First-principles data

r²SCAN predicts that Sc7O3N4 (space group No. 166) has a density ρ of 4.43 g/cc, a formation energy ΔEcp relative to the most competing phases of 2 meV/atom, an atomisation energy per atom of 6.69 eV per atom and a Fermi-level density of states of 0.23 per eV per atom.